Ba2FeSnO6 (P4/mmm, no. 123), -2.25% uniaxial strain along [001] by PBEsol → largest spin moment on one atom 2.875 μB, energy relative to the unstrained cell 5.238 meV/atom, uniaxial stress, positive in tension -5.690 GPa
Cu5Co3 (P-6m2, no. 187) by PBE → volume 12.6 Å³/atom
Ba2CoTaO6 (P4/mmm, no. 123) by PBE → energy of formation -2.48 eV/atom
Mg2Cd2Se3Te (Pmm2, no. 25) by PBEsol → mean electron mass 0.11 m_e